First-principles data

CH surface species on a NiSi$_{2}$(111) slab with silicon termination | rev-vdW-DF2 | nearest surface Si distance from adsorbate C 1.90 angstrom | nearest surface Ni distance from adsorbate C 2.07 angstrom | carbon–hydrogen bond length in the adsorbate 1.10 angstrom
adsorbed atomic C on Si-terminated TaSi$_{2}$(10$\bar{1}$2) | rev-vdW-DF2 (remark: the surface itself rearranges) | nearest surface Si distance from adsorbate C 1.83 angstrom | nearest surface Ta distance from adsorbate C 2.02 angstrom
EtCpH adsorbed on Si-terminated CoSi2(111), EtCpH: 1-ethylcyclopentadiene | rev-vdW-DF2 | nearest surface Si distance from adsorbate C 1.94 angstrom | nearest surface Co distance from adsorbate C 2.19 angstrom | longest intra-adsorbate C-C bond length 1.56 angstrom
CH2CC adsorbed on Ni-terminated δ-Ni2Si(100) (axes b < a < c) | rev-vdW-DF2 | nearest surface Si distance from adsorbate C 1.81 angstrom | nearest surface Ni distance from adsorbate C 1.93 angstrom | longest intra-adsorbate C-C bond length 1.40 angstrom | max. C-H bond length (adsorbate) 1.10 angstrom
HCHO on clean Si(100)-p(2×2) with buckled dimers, undissociated, 0.85 molecules/nm² | r2SCAN+rVV10 | minimum C-Si distance between adsorbate C and surface Si 1.96 angstrom | minimum O-Si distance between adsorbate O and surface Si 1.68 angstrom | largest change in d(C–O) from the free to the adsorbed molecule 0.263 angstrom | largest change in d(C–H) from the free to the adsorbed molecule -0.017 angstrom
cyclo[CH2CH2CH2CHCH] adsorbed on Si-terminated hexagonal MoSi2(10-11) | rev-vdW-DF2 | nearest surface Si distance from adsorbate C 1.92 angstrom | longest intra-adsorbate C-C bond length 1.56 angstrom
Ru(EtCp)2 adsorbed on bare NiSi(010), in the setting Pnma, whose b is the shortest axis, undissociated, 0.44 molecules/nm² | r2SCAN+rVV10 (remark: the thin slab distorts; the surface is metastable, as it has a lower form) | minimum C-Si distance between adsorbate C and surface Si 2.18 angstrom | largest change in d(Ru–C) from the free to the adsorbed molecule 0.067 angstrom | largest change in C-C bond length on adsorption 0.046 angstrom | largest change in d(C–H) from the free to the adsorbed molecule 0.022 angstrom
CH$_{3}$CHCH$_{2}$ surface species on a NbSi$_{2}$(10$\bar{1}$2) slab with silicon termination | rev-vdW-DF2 | nearest surface Si distance from adsorbate C 1.95 angstrom | nearest surface Nb distance from adsorbate H 2.24 angstrom | max. C-H bond length (adsorbate) 1.14 angstrom | longest intra-adsorbate C-C bond length 1.55 angstrom
C$_{2}$H$_{5}$(ads) on IrSi(011) (b < a < c setting) with outermost Si layer | rev-vdW-DF2 | nearest surface Si distance from adsorbate C 1.90 angstrom | carbon–hydrogen bond length in the adsorbate 1.10 angstrom | C–C bond length in the adsorbate 1.53 angstrom
CH$_{3}$CH$_{2}$CH on a C54 TiSi$_{2}$(131) surface terminated by both Si and Ti atoms (indexed with a < b < c) | rev-vdW-DF2 | nearest surface Si distance from adsorbate C 1.88 angstrom | nearest surface Ti distance from adsorbate C 2.23 angstrom | nearest surface Ti distance from adsorbate H 2.01 angstrom | max. C-H bond length (adsorbate) 1.15 angstrom | longest intra-adsorbate C-C bond length 1.53 angstrom
C$_{2}$H$_{5}$ adsorbed on the Si-terminated TiSi(210) surface (b < c < a) | rev-vdW-DF2 | nearest surface Si distance from adsorbate C 1.99 angstrom | nearest surface Ti distance from adsorbate C 2.59 angstrom | nearest surface Ti distance from adsorbate H 2.06 angstrom | max. C-H bond length (adsorbate) 1.13 angstrom | C–C bond length in the adsorbate 1.53 angstrom
CH3C adsorbed on Co/Si-terminated CoSi(100) | rev-vdW-DF2 | nearest surface Si distance from adsorbate C 1.82 angstrom | nearest surface Co distance from adsorbate C 2.15 angstrom | C–C bond length in the adsorbate 1.52 angstrom | carbon–hydrogen bond length in the adsorbate 1.10 angstrom
CH$_{2}$C adsorbed on the Si-terminated HfSi(210) surface (b < c < a) | rev-vdW-DF2 | nearest surface Si distance from adsorbate C 1.90 angstrom | nearest surface Hf distance from adsorbate C 2.21 angstrom | C–C bond length in the adsorbate 1.38 angstrom | carbon–hydrogen bond length in the adsorbate 1.10 angstrom
CHCHCCHCH adsorbed on Si-terminated PtSi(011) (axes b < a < c) | rev-vdW-DF2 | nearest surface Si distance from adsorbate C 1.83 angstrom | nearest surface Pt distance from adsorbate C 2.37 angstrom | carbon–hydrogen bond length in the adsorbate 1.10 angstrom | longest intra-adsorbate C-C bond length 1.47 angstrom